{"formula": "P-1 In4Sn3O12(001) on R-3m Sr2NBr(0001)", "xc": "r²SCAN+rVV10 with HSE06 band edges", "valence offset (film less substrate) [eV]": -2.55, "conduction offset (film less substrate) [eV]": -2.65}
{"formula": "crystalline WN/a-HfO2, interfacial oxygen 2 nm⁻²", "xc": "r²SCAN with HSE06 band edges", "remark": "a learned potential made the glass; doubtful", "hole barrier [eV]": 3.782}
{"formula": "NiSi2/Si (001) contact, with interfacial B", "xc": "r²SCAN with HSE06 band edges", "remark": "this method failed its lab check", "electron barrier [eV]": 0.67, "hole barrier [eV]": 0.45}
{"formula": "R-3c LaAlO3(0001) on P63/mmc MoS2(0001)", "xc": "r²SCAN+rVV10", "work of separation [J/m²]": 0.37, "shortest distance across [Å]": 2.94, "interface dipole [eV]": -0.11}
{"formula": "film of cubic Ti3AlC (100) on cubic ZnSe (110)", "xc": "r²SCAN+rVV10", "remark": "this method failed a lab check: work of separation", "work of separation [J/m²]": 1.65}
{"formula": "Co(0001) on ZrO2(−111) (baddeleyite structure)", "xc": "r²SCAN+rVV10", "spacing [Å]": 1.45}
{"formula": "film of rhombohedral AlF3 (10-14) on cubic Ir (110)", "xc": "r²SCAN+rVV10", "remark": "this method missed its lab check", "electronic permittivity of the film along the normal": 1.99}
{"formula": "H_i at the Si/Si0.75Ge0.25(001) heterointerface", "case": "impurity sheet density 1.66×10¹⁴ cm⁻²", "xc": "r²SCAN", "remark": "the alloy is an ordered stand-in", "energy relative to the main interface site (as an interstitial, in the interior of Si0.75Ge0.25) [eV]": 0.05, "energy relative to the main interface site (as an interstitial, in the interface) [eV]": 0.00, "energy relative to the main interface site (as an interstitial, in the interior of Si) [eV]": 0.00}